- L21 Co₂MnGa, +1% (111) biaxial strain: DFT (PBEsol) magnetic moment per atom 1.02 μB per atom [experimental value: unstrained Co2MnGa (Fm-3m): saturation moment per atom 1.02 μB]
- zinc blende ZnSe [F4̄3m, no. 216], [110], [001] shear strain component = +3.38%: PET-OMat-S (machine-learned potential) orientation-averaged phonon thermal conductivity at 300 K 14.96 W m-1 K-1, average lattice thermal conductivity of the isotopically pure crystal at 300 K 15.72 W m-1 K-1 [experimental value: unstrained ZnSe (F-43m): thermal conductivity 18 W/(m K) (300 K, CVD material)]
- Pb₄CdSTe₄ [R3̄m, no. 166], P = 6 GPa: DFT (PBEsol) mean atomic volume 27.6 Å3/atom
- Ag₄CuAl₅ [P6̄m2, no. 187]: DFT (r2SCAN) DOS near EF (about ±0.2 eV) 0.213 states/eV per atom
- Y₂Sc₂AlN₅ [Immm, no. 71]: hybrid DFT (HSE06) computed bandgap energy 1.34 eV
- Ca6Sn2NF [Fm-3m]: DFT (r2SCAN) mean atomic volume 23.4 Å3/atom
- LaTi₂Ni [P4/mmm, no. 123]: optB86b-vdW (remark: doubtful) Fermi-surface average of vF 2.140 10⁵ m/s
- CsH2I [Pmmn]: DFT (r2SCAN) maximum distance from Cs to its first-shell neighbors 4.254 angstrom